Simulation summary

crystal & case & functional & remark & d$_{min}$(Nb–O) for Nb with CN = 6 [Å] & max d(Nb-O) for CN(Nb) = 6 [Å] & d$_{min}$(Nb–F) for Nb with CN = 6 [Å] & max d(Nb-F) for CN(Nb) = 6 [Å] & d$_{min}$(Nb–Cl) for Nb with CN = 6 [Å] & max d(Nb-Cl) for CN(Nb) = 6 [Å] \\
\hline
single-layer NbOI$_2$-type NbOFCl with F up and Cl down & coherent switching, fixed cell, transition state & r2SCAN+rVV10 & not checked against measurements & 1.83 & 2.01 & 2.10 & 2.15 & 2.40 & 2.49 \\